Crystal, Symmetry, Case, Functional, Remark, Result
bare Ir(111) slab, -, "surface Ir atom (bonded to 9 Ir, and to W of the adsorbate; 0.3 Å above the adsorbate-free surface's top heavy atom) beside the adsorbed product of the step WF5* → WF4* + F* (earlier: WF6 dissociates at its bond to F), areal coverage of 0.98 per square nanometer", PBEsol ΔSCF on r2SCAN+rVV10 geometries, "its lab check passed, but had no case like this; the product may have lower forms", Ir 4f7/2 core-electron binding energy (CEBE) from E_F on a scale anchored to one measured line 60.89 eV; Ir 4f7/2 CLS relative to the substrate component 0.08 eV
tetragonal MgF₂, -, Bᵢ, DD-RSH-CAM, -, nearest-neighbor B-F distance (charge state +3) 1.36 Å; nearest-neighbor B-F distance (charge state +1) 1.46 Å; nearest-neighbor B-F distance (charge state 0) 1.31 Å; nearest-neighbor B-F distance (charge state -1) 1.42 Å; nearest-neighbor B-F distance (charge state -2) 1.62 Å; nearest-neighbor B-F distance (charge state -3) 1.84 Å
vapor-phase conversion of IrCl(CO)₃ into Ir(SiH₃)₂Cl(CO)₃ via Si₂H₆ oxidative addition, -, -, PBE0-D3(BJ)//ωB97X-D3(BJ), the same calculation in ωB97M-V missed its lab check on activation energies, enthalpy of the singlet transition state relative to the separated reactants at 298 K 33.7 kJ mol⁻¹
aqueous [As(C4H3O6)(OH)3]⁻, -, "octahedral, singlet, ligand bound by 2 alcohol O and 1 carboxyl O, protonated at carboxyl O; ligand, in any protonation state: L-tartrate", ωB97M-V/SMD//B3LYP-D4 with 12 explicit outer waters, -, intrinsic atomic orbital charge summed over the explicit outer waters -0.16 e
"monoclinic (P21/c) HfO2 with Zr on 50% of the cation sites, with the dopants filling adjacent cation planes in turn, normal to the polar phase's b axis", -, "stress-free, Hf16Zr16O64 cell", r2SCAN+rVV10, not checked against measurements, B_H 180 GPa; shear modulus G (VRH) 99 GPa
"TiN(111) capped by 1 ML O in the next-layer N positions, with one in three O bearing H", -, "(cyclopentadienyl)tris(dimethylamido)hafnium adsorbed, A = 0.93 nm², P = 10 Pa", transition-state theory on optB88-vdW//r2SCAN+rVV10, not checked against measurements; crowded by its periodic images, "log10 of the equilibrium site occupancy (fraction of sites) by the intact molecule at 250 °C, neglecting reactions -2.3"
Lu₂Pd₂In, P4/mbm, r²SCAN geometry, r2SCAN + SOC, -, "a-axis ρ₀λ figure of merit in the constant-mean-free-path approximation 24.0 ×10⁻¹⁶ Ω m²; ρ₀λ product along c (constant mean free path approximation) 15.2 ×10⁻¹⁶ Ω m²; product of bulk resistivity and electron mean free path ρ_0λ (constant λ, conductivity averaged over directions) 20.1 ×10⁻¹⁶ Ω m²"
"SiO₂(101) (α-cristobalite, 4.9 single silanols/nm²)", -, "reaction O-Zr(C5H5)(NMe2)2* + H → O-Zr(C5H5)(NMe2)(NMeCH2)* + H2 (hydrogen abstraction by a radical; following O-H* + ZrCp(NMe2)3 → O-Zr(C5H5)(NMe2)2* + HNMe2; the grafted Zr is bonded to one O of the surface), in-plane supercell area of 1.63 nm²", r2SCAN+rVV10, -, position of the slab's highest filled level on the vacuum scale prior to the reaction step -5.35 eV; energy of the slab's lowest unoccupied state relative to the vacuum level before reaction -1.30 eV; outward dipole moment of the cell at the transition state relative to the unreacted surface -0.23 e Å; Hirshfeld partial charge of the reacting C at the TS -0.05 e
gaseous GaH(NEtMe), -, name: (ethylmethylamido)hydridogallium, ωB97M-V//ωB97X-D3(BJ), -, gallium 4p content of the orbital containing the added electron in the relaxed negative ion 48 %; gallium 4s content of the orbital containing the added electron in the relaxed negative ion 29 %; hydrogen 1s content of the orbital containing the added electron in the relaxed negative ion 16 %; rms radius of the added electron's orbital at the anion equilibrium geometry 2.0 Å
"aqueous conversion of [WO(HO2)(H2O2)(O2)(OH)] (roughly pentagonal bipyramidal, singlet, ligand bound by 3 O and 2 OH, protonated at O and coordinated O ×2) to [WO(HO2)2(O2)(H2O)] (pentagonal bipyramidal, singlet, ligand bound by 4 O and 1 OH, protonated at O and coordinated O)", -, "balanced by liquid water; ligand, in any protonation state: peroxide", r2SCAN-D4/SMD//B3LYP-D4 with no outer waters, not checked against measurements, standard-state Gibbs free energy change (25 °C) -2.3 kJ mol⁻¹
gas-phase reaction Lu(OtBu)3 → Lu(OH)(OtBu)2 + Me2C=CH2, -, -, ωB97M-V//PBE0-D3(BJ), not checked against measurements, "one-step enthalpic barrier at 298 K 272.3 kJ mol⁻¹; one-step free-energy barrier, ΔG‡, at T = 298 K and p = 1 bar 274 kJ mol⁻¹; one-step free-energy barrier, ΔG‡, at T = 500 K and p = 1 bar 276 kJ mol⁻¹; one-step free-energy barrier, ΔG‡, at T = 700 K and p = 1 bar 278 kJ mol⁻¹"
an isolated pair of neutral Mg and Zr atoms, -, "lowest electronic state found, relative to the separate atoms", scalar-relativistic ωB97M-V, not checked against measurements, interaction energy at a separation of 1.1 Å 67.41 eV; interaction energy at a separation of 1.2 Å 46.11 eV; interaction energy at a separation of 1.3 Å 31.68 eV; interaction energy at a separation of 1.4 Å 21.99 eV; interaction energy at a separation of 1.5 Å 15.22 eV; interaction energy at a separation of 1.6 Å 10.78 eV
ZnInGaO₄, R3m, Tiᵢ, r²SCAN, the spin is unsure; a lower state may be missing; the guest may have taken a host atom's site, number of unpaired spins in charge state +4 0.0
SiClF₃ on Si-terminated TaSi₂(10-12), -, -, RPBE//rev-vdW-DF2, the same calculation in rev-vdW-DF2 missed its lab check, "surface binding energy of the adsorbate, E_b (negative if bound) 0.11 eV; formation energy relative to HF(g), SiH₄(g), HCl(g) and H₂(g) -4.05 eV"
LaF3(0001), -, "ligand transfer F* + Al(CH3)3 → CH3* + AlF(CH3)2, which hands CH3 to a top La atom (originally bonded to 9 F), 1.33 nm² cell", r2SCAN+rVV10, this method missed its lab check on barriers; a higher saddle may lie on the way; a lower path may exist; the ligand ends on another atom, "effective activation energy E_a,eff (largest uphill climb from any state to a later one, desorption included) 2.43 eV"
V_O-2H complex in a-InZnO with In:Zn = 1:1, -, -, r²SCAN, a learned potential made the glass; not checked against measurements, "standard deviation of the per-H reaction energy for H uptake by the vacancy from H₂ gas across sites, charge state 0 when empty, 0 when filled, E_F at the conduction band minimum 0.19 eV; standard deviation of the per-H reaction energy for H uptake by the vacancy from H₂ gas across sites, charge state +2 when empty, 0 when filled, E_F at the conduction band minimum 0.26 eV"
solid AlF₃, R-3c, etch reaction AlF3(s) + HBr(g) → AlF2Br(g) + HF(g), RPBE//r2SCAN+rVV10, only r2SCAN+rVV10 has a lab check's verdict, energy of the overall reaction per atom removed 2.00 eV
Ru(0001) (clean surface), -, "tetrakis(dimethylamido)hafnium adsorbed on a full inhibitor layer of isopropanol (bound by iPrOH → C3H7O* + ½ H2; 3.8 per nm²), less one molecule per cell,, A = 1.57 nm², P = 10 Pa", transition-state theory on rev-vdW-DF2//r2SCAN+rVV10, "not checked against measurements; it binds more strongly between the inhibitors; rates may be too high at low temperature; the inhibitors move aside, over an unknown barrier; with estimated vibrations", "log10 of the equilibrium site occupancy (fraction of sites) by the intact molecule at 250 °C, neglecting reactions -15.7"
unsupported (101) nanosheet comprising 4 cationic layers of orthorhombic Pca21-HfO₂, -, "polar along c, F⁻ addition (positive face) paired with O-to-F exchange (negative face), 1 of each per cell, in-plane area 36 Å²", r2SCAN+rVV10, not checked against measurements, separation of cation layers 1 and 2 (layer 1 at the face with positive polarization charge) 1.593 Å; separation of cation layers 2 and 3 (layer 1 at the face with positive polarization charge) 1.987 Å; separation of cation layers 3 and 4 (layer 1 at the face with positive polarization charge) 1.590 Å
"SiGe oxide etching by OH⁻(aq) (cluster Si(OH)₃-OGe(OH)₃, Si-O bond broken)", -, "3 extra explicit H2O, [etchant] = 1 M, associative pathway", ωB97M-V/C-PCM//B3LYP-D4, this method missed its lab check; the change with temperature is unreliable, log10 of the pseudo-first-order Eyring rate constant per bond in s⁻¹ at 80 °C and 1 mol/L etchant 5.2
Mo(110) (clean surface), -, "tetrakis(dimethylamido)molybdenum adsorbed on a full inhibitor layer of acetylacetone (enol) (bound by Hacac → C5H7O2* + ½ H2; 3.3 per nm²), less one molecule per cell,, A = 1.54 nm² per cell", r2SCAN+rVV10, -, "closest H···Mo contact, H of the molecule to Mo of the surface 3.12 Å; Mo height of the precursor above the pristine layer's top heavy atom 3.1 Å; Q_Bader(adsorbate) 0.26 e"
Al, Fm-3m, Ir_Al, RPBE + defect scattering theory, -, specific residual resistivity (dilute limit) 4.43 μΩ cm per at.%
the gas-phase ion-pair formation e⁻ + ZrCpF3 → ZrCpF2⁺ + F⁻ + e⁻, -, -, PBE0-D3(BJ)//ωB97X-D3(BJ), not checked against measurements, reaction threshold energy from thermochemistry at 0 K 9.84 eV
gaseous TaF3, -, name: tantalum trifluoride, ωB97X-D3(BJ), -, ZPVE 0.162 eV
"Cu₂O(100) with a bridging OH density of 5.6 nm⁻², as a model of the native oxide on Cu", -, "reaction H2 → H* + H*, A = 1.43 nm² per cell", optB88-vdW//r2SCAN+rVV10, not checked against measurements, ΔE_rxn (separated reactants → adsorbed products) 0.14 eV
Σ59 (7-13)[11-2] symmetric tilt grain boundary in diamond-cubic C, -, -, r²SCAN, -, closest C-C contact distance 1.45 Å
amorphous TiO₂ with 4.1×10¹⁴ OH/cm², -, "reaction [C6H6N]* + HfCl4 → Cl* + [C6H6N]HfCl3 at a full inhibitor layer of aniline (bound by aniline + OH* → C6H6N* + H2O; 2.7 per nm²), less one molecule per cell,, A = 1.46 nm² per cell", rev-vdW-DF2//r2SCAN+rVV10, not checked against measurements; in the adsorbed product the ligand only bridges to the surface; one patch of a glass that a learned potential made, ΔE_rxn (separated reactants → adsorbed products) -1.06 eV
"OH/H-terminated Si(100)-(2×1) (one of each per dimer, all OH on the same side of the dimer row)", -, "Xe atom (no bond to the surface) of reacted XeF2 (split into Xe (with no bond to the surface) and 2 × F (on Si)), areal coverage of 0.85 per square nanometer", r2SCAN+rVV10, other products may be lower, height above the topmost non-hydrogen atom of the adsorbate-free surface 2.1 Å
SiHCH₃ on Si-terminated NiSi₂(111), -, -, rev-vdW-DF2, this method missed its lab check, "ΔE_f (vs. CH₄(g), SiH₄(g), H₂(g)) -0.14 eV"
bare Ge(100) p(2×2) surface with tilted dimers, -, "O atom (bonded to 2 Ge of the surface) of reacted O2 (split into 2 × O (on Ge)), areal coverage of 0.78 per square nanometer", r2SCAN ΔSCF on r2SCAN+rVV10 geometries, other products may be lower, O 1s XPS peak position on a binding-energy scale zeroed at the adsorbate-free surface's vacuum level and calibrated with one measured line 534.55 eV
gaseous Re(OH), -, name: hydroxorhenium, ωB97M-V//ωB97X-D3(BJ), -, rhenium 5d content of the orbital containing the added electron in the relaxed negative ion 35 %; rhenium 6s content of the orbital containing the added electron in the relaxed negative ion 24 %; oxygen 2p content of the orbital containing the added electron in the relaxed negative ion 15 %; residual weight of the relaxed anion's extra-electron orbital after projecting out the occupied free-atom shells 24 %; rms radius of the added electron's orbital at the anion equilibrium geometry 2.0 Å
the reaction BH2OC(CF3)(CHC(CF3)(O))* → BHOC(CF3)(CHC(CF3)(O))* + H* on Cu(111), -, -, RPBE//rev-vdW-DF2, "the reactant is unbound in this method, so this means little", "intrinsic activation energy of the surface step, from the adsorbed reactant 0.42 eV"